Calculated properties

Within r²SCAN+rVV10, orthorhombic Ag3Sn (001) on a tetragonal NiF2 (100) substrate (remark: this method failed a lab check: work of separation) is found to have an interfacial work of separation of 0.44 J m-2.
TiPt8 in contact with CdTe (110) was studied in r2SCAN meta-GGA, where its interface energy equals 0.66 J m-2.